formula & case & functional & remark & equilibrium charge state for EF = E_VBM of a-InGaZnO4 [e] & stable charge state with the Fermi level at the conduction band minimum of a-InGaZnO4 [e] \\
\hline
near-interface Ga vacancy with added H in an amorphous SiO2/amorphous InGaZnO4 stack & 2.6 Å into the a-InGaZnO4 from interface 1 & HISS & one site in one model; shallow levels aren't counted; includes a wider rearrangement of the stack & 3 & -2 \\
substitutional Fe on an Ga site with added H near the amorphous Al2O3/amorphous InGaZnO4 interface & 2.3 Å into the a-InGaZnO4 from interface 1 & TASK & one site in one model; shallow levels aren't counted & 2 & 1 \\